With HSE12, we obtain for the (100) face of In2STe2 [Imm2, No. 44] (d_slab = 6.5 Å) a calculated band gap of 2.58 eV.
With PBEsol, we obtain for the (110) face of HfPd2Au [P4/mmm, No. 123] (d_slab = 9.7 Å) a calculated band gap of 0.00 eV.